First-principles data

compound  symmetry  functional  formation energy [eV per atom]
Cs2PbCl6  Fm-3m  r²SCAN+rVV10  -1.69
PdAg  Fd-3m, No. 227  r2SCAN  -0.07
LaY4S5  Immm, No. 71  r2SCAN  -2.28
Cs2CaCrBr6  C2/m, No. 12  r²SCAN+U+rVV10  -1.84
Hf3MnFe8  R3m, No. 160  r2SCAN  -0.21
Ba4CaCu2Fe4F28  C2, No. 5  r²SCAN+U  -3.05
C26H39Cl2N2O4Y  C2, No. 5  r²SCAN+rVV10  -0.30
CsAgNpBr5  C2/c, No. 15  r²SCAN+U  -1.60